Calculated properties

| Formula | Case | Functional | Remark | Transition-state energy referenced to the vapor-phase reactant [eV] |
|---|---|---|---|---|
| reaction Ru(tmm)(CO)3* → Ru(CH2C(CH)CH2)(CO)3* + H* on Al-terminated RuAl(100) precovered with 14.9 Al per nm² | 1.61 nm² cell, tmm: trimethylenemethane | optB88-vdW//rev-vdW-DF2 | the same calculation in rev-vdW-DF2 missed its lab check on clean surfaces' barriers; the surface itself rearranges; the layer is metastable; a lower path, on which other bonds change too, may exist | -0.30 |
| elementary step CH3CH2OH* → CH3CHOH* + H* on O-covered Mo(110) with 10.7 preadsorbed O atoms per nm² | A = 1.12 nm² | RPBE//rev-vdW-DF2 | the layer has a lower arrangement that the search missed; any barrier to entering the layer is left out | 1.37 |
| reaction Ir(cod)(Cp)* → Ir(cyclo[CCHCHCHCH])(cod)* + H* on Ir(111) precovered with 5.6 CO per nm² | 1.61 nm² cell, cod: 1,5-cyclooctadiene | RPBE//rev-vdW-DF2 | the barrier may be too low, as DFT didn't follow the whole path; any barrier to entering the layer is left out | 1.34 |
| splitting of an adsorbed O2 molecule into 2 O adatoms on Cl-precovered Rh(211), Cl coverage 5.6 nm⁻² | A = 1.07 nm² | rev-vdW-DF2 | this method missed its lab check on clean surfaces' barriers; any barrier to entering the layer is left out; the saddle is mainly another motion than the bond's breaking | -0.96 |